First-principles data

At the r2SCAN level, Si substituting for In in InGaSb2 in C222 (1 in 8) shows a unit-cell parameter a of 3.238 angstrom, a b lattice parameter of 7.883 angstrom, a lattice parameter c of 7.934 angstrom, an average distance from the dopant site to its 6 nearest neighbors of 2.887 angstrom and an atomic volume change ΔΩ/Ω0 of -1.081 %.
According to HSE06, a vanadium-for-chromium substitution in Y₂CrFe in R3m, #160 (1 in 7) has a substitution energy E_sub of -1.10 eV.
At the r2SCAN level, a bismuth-for-niobium substitution (Bi_{Nb}) (site 1 of 2) in HfNbN₂ in P-6m2, #187 (1 in 12) shows a substitution energy E_sub of 6.63 eV.
At the r2SCAN level, a neutral silver vacancy (V_{Ag}) in Ag₄Cu in C2/m, #12 (30-atom cell) shows an average DOS within approximately ±0.4 eV of the Fermi level of 0.267 states/eV per atom.
At the PET-OMat-S (machine-learned potential) level, a neutral Ge vacancy in ZnGeN2 in R3m (28-atom cell, from the pure elements) shows an E_form of 4.58 eV.
At the HSE06 level, neutral antisite platinum on the hafnium sublattice (Pt_{Hf}) in HfPtNiZn in F-43m, #216 (32-atom cell) shows an average DOS within approximately ±0.4 eV of the Fermi level of 0.431 states/eV per atom.
At the r2SCAN level, TaMo₄CN₄ in P3m1, #156 shows a unit-cell parameter a of 2.893 angstrom and a lattice parameter c of 14.17 angstrom.
According to PBEsol, a neutral sulfur vacancy (V_{S}) (next to 6 Pb) in SnPbS₂ in Pmmm, #47 (24-atom cell, from the pure elements) has an E_form of 2.04 eV.